Calculated properties

* NiCu2Al3 (space group R-3m): DFT (r2SCAN) volume 13.1 Å³/atom
* monoclinic K2Pd2V2OS7 (space group P21, monoclinic): r2SCAN+U+rVV10 density 3.16 g/cm³